{"compound": "diamond cubic Si", "space_group": "Fd-3m", "system": "Pt on Si's site next to interstitial H, charge 0, spin 1/2, about Cs symmetry, nucleus: Si with 3 Si at 2.33 to 2.38 Å, 1 H at 2.35 Å and 1 Pt at 2.37 Å, 2.37 Å from the atom with the most spin, mean of 2 alike", "method": "HSE06", "integrated spin magnetization in the atom's Voronoi volume [electrons]": 0.161, "PAW-sphere s spin population of the atom [electrons]": 0.007, "p-projected spin magnetization within the atom's PAW sphere [electrons]": 0.061, "d-orbital spin population in the atom's PAW sphere [electrons]": 0.002}
{"compound": "gas-phase ion-pair formation e⁻ + Ge(OH)(OtBu) → Ge(OH)⁺ + OtBu⁻ + e⁻", "method": "ωB97M-V//ωB97X-D3(BJ)", "remark": "not checked against measurements", "0 K thermochemical threshold energy [eV]": 9.01}
{"compound": "atomic F adsorbed on fluorinated α-Al2O3(1-102), with 8.2 terminal F and 8.2 bridging F per nm²", "system": "coverage 0.82 per nm²", "method": "RPBE-D3//r²SCAN+rVV10", "remark": "not checked against measurements; the gap nearly closes, so it's sensitive to the cell and method; the clean slab may have lower forms; the surface is metastable, as it has a lower form; a bond of the surface opens", "adsorption energy E_ads (negative = exothermic) [eV]": -2.60, "E_ads (vs. ½ F₂) [eV]": -1.62}
{"compound": "fluorinated monoclinic HfO2(-111), with 18.3 F per nm²", "system": "reaction Hf* + 4 F* + HI(g) → Hf vacancy + HfF3I(g) + HF(g) at a top Hf atom (originally bonded to already come out onto the surface, 6.3 Å from its site, and has 6 F), in a rebuilt form of the surface, 1.31 nm² cell", "method": "ωB97M-V//r²SCAN+rVV10", "remark": "r2SCAN+rVV10 missed its lab check on which materials etch; the surface has many rebuilt forms, and lower ones may exist; the surface is metastable, as it has a lower form", "ΔE_rxn per atom removed (overall reaction) [eV]": 3.27}